Calculations on Zr8Ga3Si5Te8 (P-4m2, no. 115) with DFT (PBEsol) yield a shear modulus of 71 GPa and a Young's modulus of 173 GPa. Experimentally, KCN (cubic, Fm-3m) has a density of 1.52 g/cm³. Calculations on KCN (Pmmn, no. 59) with r2SCAN meta-GGA yield a density of 1.60 g/cm³, an energy above competing phases of 121 meV/atom and a cohesive energy of 4.79 eV/atom.